Calculations on tetragonal AgAl4CuNi6 (I4/mmm) with HSE06 hybrid DFT yield a mean atomic volume of 12 A^3/atom.
With r2SCAN meta-GGA, we obtain for Mg2Zn3Ga4 (Fmmm) a mean atomic volume of 17 A^3/atom.